At the RPBE//rev-vdW-DF2 level, the reaction CH3C(C)CC(CH2)CH2* → CH3C(C)CC(CH)CH2* + H* on Ru(10-15) shows an energy barrier for the surface reaction from the adsorbed initial state of 0.66 eV.
According to optB88-vdW//rev-vdW-DF2, Rh(CH2CHCHCH2)(ads) → Rh(CH2CHCCH2)(ads) + H(ads) on the Rh(211) surface (remark: the same calculation in rev-vdW-DF2 missed its lab check) has an energy barrier for the surface reaction from the adsorbed initial state of 0.86 eV.
According to optB88-vdW//rev-vdW-DF2, the reaction CH3CH(CH)NCHCNC(CH2)CH2* → CH3CH(C)NCHCNC(CH2)CH2* + H* on Ni(111) (remark: the same calculation in rev-vdW-DF2 missed its lab check) has an energy barrier for the surface reaction from the adsorbed initial state of 0.63 eV.
According to RPBE//rev-vdW-DF2, H atom transfer from adsorbed CH3OH to the Si-terminated C54-TiSi2(111) surface, leaving CH2OH* has an energy barrier for the surface reaction from the adsorbed initial state of 1.48 eV and a TS energy vs. gas-phase reactant of 1.57 eV.
At the RPBE//rev-vdW-DF2 level, the decomposition of adsorbed SiHBr to adsorbed SiBr and adsorbed H on silicon-terminated TiSi(210) (indexed with b < c < a) shows an energy barrier for the surface reaction from the adsorbed initial state of 0.45 eV.
According to optB88-vdW//rev-vdW-DF2, 1,3-CHD_ads → cyclo[CH2CHCHCHCHCH]_ads + H_ads on the (321) facet of Mo (chd: 1,3-cyclohexadiene) (remark: the same calculation in rev-vdW-DF2 missed its lab check) has an energy barrier for the surface reaction from the adsorbed initial state of 0.63 eV and a TS energy vs. gas-phase reactant of -2.24 eV.
According to r²SCAN+rVV10//rev-vdW-DF2, the reaction CO* → C* + O* on Si-terminated CoSi2(111) precovered with 16.1 Si per nm² (1.12 nm² of surface per periodic cell) (remark: the same calculation in rev-vdW-DF2 missed its lab check on clean surfaces' barriers) has an energy barrier for the surface reaction from the adsorbed initial state of 1.65 eV, a TS energy vs. gas-phase reactant of 1.33 eV and a ΔΔE_TS (covered − clean, each vs. gas phase) of 0.80 eV.
According to optB88-vdW//rev-vdW-DF2, the reaction Al(N(CH3)2)(Me-amd)* → Al(Me-amd)* + N(CH3)2* on Al-terminated RuAl(100) (Me-amd: N,N'-dimethylacetamidinate) (remark: the same calculation in rev-vdW-DF2 missed its lab check) has an energy barrier for the surface reaction from the adsorbed initial state of 0.95 eV.
According to rev-vdW-DF2, the elementary step SiBr3I* → SiBr3* + I* on Si-terminated MoSi2(10-11) (hexagonal phase) (remark: this method missed its lab check; the surface itself rearranges) has an energy barrier for the surface reaction from the adsorbed initial state of 0.21 eV and a TS energy vs. gas-phase reactant of -0.40 eV.
According to rev-vdW-DF2, the reaction Sc(CH3C(CH2)CH3)Cp2* → ScCp2* + CH3C(CH2)CH3* on Al/Sc-terminated Al3Sc(111) (remark: this method missed its lab check; the path may rise further; only an estimate, as no saddle converged) has an energy barrier for the surface reaction from the adsorbed initial state of 0.04 eV.
According to RPBE//rev-vdW-DF2, the reaction TaH3(Cp)* → TaH2(Cp)* + H* on N-terminated ε-TaN(10-11) has an energy barrier for the surface reaction from the adsorbed initial state of 0.57 eV.
According to rev-vdW-DF2, splitting of chemisorbed C2H5 into adsorbed C2H4 and a hydrogen adatom on Al-terminated θ-CuAl2(001) (remark: this method missed its lab check) has an energy barrier for the surface reaction from the adsorbed initial state of 1.27 eV.
At the optB88-vdW//rev-vdW-DF2 level, SiH(CH3)3(ads) → Si(CH3)3(ads) + H(ads) on the Co(0001) surface (remark: the same calculation in rev-vdW-DF2 missed its lab check; the path may rise further; it probably has a faster way to split; only an estimate, as no saddle converged) shows an energy barrier for the surface reaction from the adsorbed initial state of 0.45 eV and a TS energy vs. gas-phase reactant of -0.05 eV.
At the rev-vdW-DF2 level, the reaction O2* → 2 O* on Ir(111) precovered with 1.9 (MeCp) per nm² (1.61 nm² of surface per periodic cell) (remark: this method missed its lab check on clean surfaces' barriers) shows an energy barrier for the surface reaction from the adsorbed initial state of 0.08 eV and a reverse activation barrier from the separately adsorbed products of 2.38 eV.
According to r²SCAN+rVV10//rev-vdW-DF2, RuSi(110) (CsCl type, Ru/Si-terminated): cyclo[CH(SiCl)CHCHCHCH]* → cyclo[CH(Si)CHCHCHCH]* + Cl* (remark: the same calculation in rev-vdW-DF2 missed its lab check) has an energy barrier for the surface reaction from the adsorbed initial state of 1.25 eV.
At the optB88-vdW//rev-vdW-DF2 level, AlH2_ads → AlH_ads + H_ads on aluminum-terminated Al3Ti(110) (remark: the same calculation in rev-vdW-DF2 missed its lab check) shows an energy barrier for the surface reaction from the adsorbed initial state of 0.35 eV.
According to RPBE//rev-vdW-DF2, Al(CH3)3I_ad → Al(CH3)3_ad + I_ad on Al-terminated γ-TiAl (110) (remark: only an estimate, as no saddle converged) has an energy barrier for the surface reaction from the adsorbed initial state of 0.22 eV.
At the r²SCAN+rVV10//rev-vdW-DF2 level, the reaction CH3C(CH2)NC* → CH3C(CH)NC* + H* on Ni/Si-terminated NiSi(111) (remark: the same calculation in rev-vdW-DF2 missed its lab check; the surface itself rearranges; the barrier may be far too high, as the path may not begin at the reactant's lowest pose) shows an energy barrier for the surface reaction from the adsorbed initial state of 1.54 eV.
At the r²SCAN+rVV10//rev-vdW-DF2 level, CF3C(O)2CHC(CF3)O(ads) → CF2C(O)CHC(CF3)(O)O(ads) + F(ads) on the Cu(111) surface (remark: the same calculation in rev-vdW-DF2 missed its lab check) shows an energy barrier for the surface reaction from the adsorbed initial state of 1.08 eV.